{"compound": "Ba₂La₂CuO₃N₂", "space_group": "Immm", "method": "DFT (r2SCAN)", "atomic volume [Å^3/atom]": 17.5}
{"compound": "HgAl₂O₄", "space_group": "Fd3̄m", "method": "r2SCAN+rVV10", "splitting between the lowest and next conduction bands at the conduction band minimum [eV]": 3.06, "smallest separation ΔE_min to the next band for near-edge hole states [eV]": 0.00, "smallest principal effective mass of holes [mₑ]": 1.15, "largest principal effective mass of holes [mₑ]": 1.15, "splitting between the spin-up and spin-down valence band maxima [eV]": 0.00, "splitting between the top two valence bands at the VBM [eV]": 0.00}
{"compound": "BaAu2O2", "space_group": "I41/amd", "method": "DFT (PBEsol)", "density [g/cm³]": 10.09, "formation energy ΔEcp relative to the most competing phases [meV per atom]": 122}
{"compound": "K₂Pb₂(SO₄)₃", "space_group": "I2₁3", "method": "hybrid DFT (HSE06)", "theoretical minimum direct band gap [eV]": 5.95}
{"compound": "Ti₂NbPt₆", "space_group": "Immm", "method": "DFT (r2SCAN)", "atomic volume [Å^3/atom]": 15.4}
{"compound": "Cs2LiGaAs2", "space_group": "Ibam", "system": "(010) surface", "method": "HSE06, as a correction to r2SCAN+rVV10", "ionization energy I from DFT-HSE06 [eV]": 1.58, "HSE06 electron affinity of the most stable surface [eV]": -0.14}
{"compound": "PbGe₂O₅", "space_group": "P2₁/c", "method": "hybrid DFT (HSE06)", "theoretical minimum direct band gap [eV]": 4.53, "theoretical band gap in the presence of spin-orbit coupling [eV]": 4.14, "density [g/cm³]": 5.02, "formation energy ΔEcp relative to the most competing phases [meV per atom]": 30}
{"compound": "SrPb₂S₃", "space_group": "Immm", "system": "neutral vacant S site (Va(S)), S-rich", "method": "r2SCAN+rVV10", "formation energy E_f [eV]": 3.17}
{"compound": "NaTaSe₂", "space_group": "P6̄m2", "method": "r2SCAN+rVV10", "density [g/cm³]": 7.49, "formation energy ΔEcp relative to the most competing phases [meV per atom]": 33, "cohesive energy per atom [eV per atom]": 4.79}
{"compound": "Rb2Ba2Mn3TeO12", "space_group": "P-3m1", "method": "r2SCAN+U", "E_f [eV per atom]": -2.08}
{"compound": "monoclinic lanthanum orthotantalate", "space_group": "P2₁/c", "method": "G0W0 with spin-orbit coupling", "theoretical electronic band gap [eV]": 5.45}
{"compound": "Tb₃H₅Se₂", "space_group": "P6₃/mmc", "method": "DFT (r2SCAN)", "bulk modulus [GPa]": 89}
{"compound": "Ti₂VOs₃", "space_group": "P3̄m1", "method": "DFT (r2SCAN)", "shear modulus μ [GPa]": 143, "Young's modulus E [GPa]": 365}
{"compound": "Lu₃Y₃MoSb₂", "space_group": "P6̄2m", "method": "DFT (r2SCAN)", "E_f [eV per atom]": -0.66}
{"compound": "Ga₃Te₂Se(011) slab", "space_group": "Cm", "method": "r2SCAN+rVV10", "surface energy γ [J/m^2]": 0.50}
{"compound": "Hf₃SnO₂(AsO₄)₄", "space_group": "Cm", "method": "hybrid DFT (HSE06)", "theoretical electronic band gap [eV]": 5.07}
{"compound": "Bi₂OsO₆", "space_group": "P4₂/mnm", "method": "DFT (r2SCAN)", "density [g/cm³]": 8.73, "formation energy ΔEcp relative to the most competing phases [meV per atom]": 87, "cohesive energy per atom [eV per atom]": 4.46, "density of states at the Fermi level [per eV per atom]": 0.25}
{"compound": "TiS₅", "space_group": "Cmcm", "method": "r2SCAN+D4", "E_f [eV per atom]": -0.67}
{"compound": "In₅P₈S₅", "space_group": "C2", "method": "the study of doping limits (r2SCAN+rVV10, against HSE06's band edges)", "n-type doping limit (E_CBM − EF) [eV]": 0.06}
{"compound": "MnAs₂", "space_group": "Pnnm", "method": "DFT (r2SCAN)", "atomic volume [Å^3/atom]": 18.5}
{"compound": "BaSrPt", "space_group": "R3̄m", "method": "vdW-DF-cx", "magnetic moment per atom [μB per atom]": 0.00}
{"compound": "KSr₂Mg₂O₂F₅", "space_group": "I4/mmm", "method": "r2SCAN+rVV10", "atomic volume [Å^3/atom]": 13.1}
{"compound": "Sc6Hf2Zr", "space_group": "Amm2", "system": "(100) surface", "method": "DFT (PBEsol)", "surface energy γ [J/m^2]": 1.52}
{"compound": "CaPb₂O₂Br₂", "space_group": "C2/m", "method": "DFT (r2SCAN)", "magnetic moment per atom [μB per atom]": 0.00}